Computed values

| formula | space group | system | method | remark | result |
|---|---|---|---|---|---|
| Li₂TaO₃ | C2/m | - | r²SCAN+SOC | The undoped crystal's own electrons and holes change the coefficient by 10 μV/K or more up to 10¹⁸ per cm³ at 600 K and up to 10¹⁹ at 900 K, and the second set's often at heavier doping and lower temperature too. Those values hang on the gap, and on giving electrons and holes the same relaxation time. r2SCAN usually makes a gap too narrow. HSE06 gives these bands a gap of 1.46 eV | undoped Seebeck coefficient (600 K) 15 μV/K; undoped Seebeck coefficient (900 K) 18 μV/K |
| ZrGe2O6 | P-31m | at 600 K | r2SCAN | - | frequency below which heat is carried in 100 nm grains (50%) 121 cm-1; frequency below which heat is carried in 100 nm grains (90%) 384 cm-1 |
| Ag2MgSiS4 | I-42m | electrons | HSE06+SOC | - | highest power factor over relaxation time (300 K) 2.1 ×10¹⁰ W/(m K² s); highest power factor over relaxation time (600 K) 5.6 ×10¹⁰ W/(m K² s); highest power factor over relaxation time (900 K) 10 ×10¹⁰ W/(m K² s) |
| LaMg₂TaN₄ | Pmn2₁ | electrons as charge carriers | HSE06+SOC | - | Seebeck coefficient at 300 K (doping 1e+18 per cm³) -411 μV/K; Seebeck coefficient at 300 K (doping 1e+19 per cm³) -219 μV/K; Seebeck coefficient at 300 K (doping 1e+20 per cm³) -71 μV/K |
| Hf₂ON₂ | I4/mmm | - | r2SCAN | - | compliances at 0 K (S11 + S12) 4.35 1/TPa; compliances at 0 K (S13) -2.05 1/TPa; compliances at 0 K (S33) 5.57 1/TPa |
| indium(II) oxide | I4/mmm | - | r2SCAN | - | electronic permittivity 5.25; ionic permittivity 4.95; refractive index 2.29; birefringence 0.480; reflectance below the gap 0.154; electronic polarisability 5.10 Å³ per formula unit |
| TbBi₂O₄Cl | P4/mmm | - | r2SCAN | - | highest phonon frequency 588 cm-1; mean phonon frequency 259 cm-1; Debye temperature of the mean phonon frequency 496 K; widest phonon gap 0 cm-1; zero point energy 48.1 meV/atom; isochoric specific heat at 298 K 0.251 J/(g K) |
| Ba₂Cu₃O₅ | Cmmm | - | r²SCAN and HSE06 | - | highest polar longitudinal frequency 667 cm-1 |